Simulation summary

B2 ScAl (Pm-3m); r²SCAN, for the best-conducting or the mean polarisation; lowest plasmon excitation energy (polarization-averaged or polarized along the best-conducting direction): 14.53 eV
orthorhombic BaSr₂UN₄ (#42); HSE06 hybrid DFT; theoretical energy gap: 2.26 eV
cubic BaPtSn (#198); r2SCAN meta-GGA; net magnetization: 0.00 μ_B/atom
Cs2LiBiCl6 (Fm-3m); r²SCAN+rVV10; min. optical phonon freq.: 39 cm⁻¹; highest phonon frequency: 283 cm⁻¹
orthorhombic Co₈Al₃B₆ (#65); a learned potential, quasi-harmonic to first order, on a structure that the potential relaxed and DFT didn't; thermal expansion coefficient along the c axis at 300 K from a machine-learned potential: 7.8 ppm/K
perovskite holmium scandate (010) surface; r2SCAN meta-GGA; surface formation energy: 1.47 J/m2
In2N (P3m1); r²SCAN+rVV10, from the optical spectrum; plasma frequency ω_p of the free electrons: 4.22 eV
orthorhombic Ba₂SrSbN (#63); r²SCAN+rVV10; formation energy per atom: -1.12 eV atom⁻¹
cubic SrCuH₃ (#221); r2SCAN meta-GGA; mass per unit volume: 4.89 g/cm3; cohesive energy E_c: 2.91 eV atom⁻¹; total DOS at the Fermi energy: 0.045 per eV per atom
tetragonal AlSbO₄ (aluminum antimonate) (#82); r²SCAN+rVV10; mass per unit volume: 3.21 g/cm3; decomposition energy (negative if stable): 347 meV atom⁻¹; cohesive energy E_c: 5.03 eV atom⁻¹
hexagonal HgTl₂ (#180); a learned potential, harmonic, on a structure that the potential relaxed and DFT didn't; wavenumber of the lowest-lying q = 0 optical phonon computed with an ML potential (negative for an unstable mode): -5 cm⁻¹; highest Γ-point phonon frequency without LO-TO splitting (machine-learning potential): 80 cm⁻¹; lowest phonon frequency at cell-doubling wavevectors from a machine-learning potential (negative if imaginary): -5 cm⁻¹; imaginary soft-mode frequency from an ML potential (most negative value, 0 if none): -5 cm⁻¹; maximum phonon frequency (machine-learning potential): 89 cm⁻¹
Ga2O3 (Cc); DFT (PBEsol); maximum thickness-shear mode (TSM) coupling k²: 16.6 %; highest e31,f of a substrate-clamped film: 1.73 C/m2; max. harvester FoM e31,f²/ε: 17.2 GPa